optB88-vdW//rev-vdW-DF2 run on CH₂OH on Ir(111) in the presence of preadsorbed EtCp (1.9 ligands/nm²), simulation cell of 1.61 nm² in the surface plane (remark: the same calculation in rev-vdW-DF2 missed its lab check on clean surfaces) finished: formation energy (against CH4(g), H2O(g) and H2(g)) = 0.89 eV